With Ziman's formula (on r²SCAN's electron-phonon coupling, with PBEsol's spin-orbit correction), we obtain for ScHfAu4 (P4/mmm) (spin-orbit: if heavy) a r2SCAN phonon-limited temperature coefficient of resistivity α at 300 K with any correction for spin-orbit coupling of 0.345 % per K. Calculations on L12 PtCu3 (spin-orbit: if heavy) with Ziman's formula (on r²SCAN's electron-phonon coupling, with PBEsol's spin-orbit correction) yield a r2SCAN phonon-limited temperature coefficient of resistivity α at 300 K with any correction for spin-orbit coupling of 0.359 % per K. Calculations on Th2CF2 (P-3m1) (spin-orbit: if heavy) with Ziman's formula (on r²SCAN's electron-phonon coupling, with PBEsol's spin-orbit correction) yield a r2SCAN phonon-limited temperature coefficient of resistivity α at 300 K with any correction for spin-orbit coupling of 0.374 % per K. With Ziman's formula (on r²SCAN's electron-phonon coupling, with PBEsol's spin-orbit correction), we obtain for lithium antimonide (Li8Sb) (P-3m1) a r2SCAN phonon-limited temperature coefficient of resistivity α at 300 K with any correction for spin-orbit coupling of 0.389 % per K. With Ziman's formula (on r²SCAN's electron-phonon coupling, with PBEsol's spin-orbit correction), we obtain for the Ta-V-Re compound Ta2VRe2 (P4/mmm) a r2SCAN phonon-limited temperature coefficient of resistivity α at 300 K with any correction for spin-orbit coupling of 0.381 % per K. Calculations on rock-salt HfC (Fm-3m) (spin-orbit: if heavy) with Ziman's formula (on r²SCAN's electron-phonon coupling, with PBEsol's spin-orbit correction) yield a r2SCAN phonon-limited temperature coefficient of resistivity α at 300 K with any correction for spin-orbit coupling of 0.508 % per K. With Ziman's formula (on r²SCAN's electron-phonon coupling, with PBEsol's spin-orbit correction), we obtain for Pt3TeSe3 (R3m) (spin-orbit: if heavy) a r2SCAN phonon-limited temperature coefficient of resistivity α at 300 K with any correction for spin-orbit coupling of 0.355 % per K. With Ziman's formula (on r²SCAN's electron-phonon coupling, with PBEsol's spin-orbit correction), we obtain for Ca2Th3BAs3 (P63/mcm) (spin-orbit: if heavy) a r2SCAN phonon-limited temperature coefficient of resistivity α at 300 K with any correction for spin-orbit coupling of 0.363 % per K. Calculations on HfZrAsTe (R3m) (spin-orbit: if heavy) with Ziman's formula (on r²SCAN's electron-phonon coupling, with PBEsol's spin-orbit correction) yield a r2SCAN phonon-limited temperature coefficient of resistivity α at 300 K with any correction for spin-orbit coupling of 0.349 % per K. Calculations on potassium yttrium bismuth telluride (KY4Bi2Te3) (R-3m) (spin-orbit: if heavy) with Ziman's formula (on r²SCAN's electron-phonon coupling, with PBEsol's spin-orbit correction) yield a r2SCAN phonon-limited temperature coefficient of resistivity α at 300 K with any correction for spin-orbit coupling of 0.348 % per K. With Ziman's formula (on r²SCAN's electron-phonon coupling, with PBEsol's spin-orbit correction), we obtain for γ-PtBi2 a r2SCAN phonon-limited temperature coefficient of resistivity α at 300 K with any correction for spin-orbit coupling of 0.340 % per K. Calculations on the Ni-Pt-Sn compound NiPt2Sn4 (R-3m) (spin-orbit: if heavy) with Ziman's formula (on r²SCAN's electron-phonon coupling, with PBEsol's spin-orbit correction) yield a r2SCAN phonon-limited temperature coefficient of resistivity α at 300 K with any correction for spin-orbit coupling of 0.347 % per K. With Ziman's formula (on r²SCAN's electron-phonon coupling, with PBEsol's spin-orbit correction), we obtain for Hf2MoTe2 (I4/mmm) (spin-orbit: if heavy) a r2SCAN phonon-limited temperature coefficient of resistivity α at 300 K with any correction for spin-orbit coupling of 0.348 % per K. With Ziman's formula (on r²SCAN's electron-phonon coupling, with PBEsol's spin-orbit correction), we obtain for zirconium tantalum boride (ZrTa2B6) (P6/mmm) (spin-orbit: if heavy) a r2SCAN phonon-limited temperature coefficient of resistivity α at 300 K with any correction for spin-orbit coupling of 0.462 % per K. With Ziman's formula (on r²SCAN's electron-phonon coupling, with PBEsol's spin-orbit correction), we obtain for Ta3Mo4Re (P4/mmm) (spin-orbit: if heavy) a r2SCAN phonon-limited temperature coefficient of resistivity α at 300 K with any correction for spin-orbit coupling of 0.376 % per K. Calculations on scandium hafnium nitride (Sc2HfN3) (P-3m1) with Ziman's formula (on r²SCAN's electron-phonon coupling, with PBEsol's spin-orbit correction) yield a r2SCAN phonon-limited temperature coefficient of resistivity α at 300 K with any correction for spin-orbit coupling of 0.493 % per K.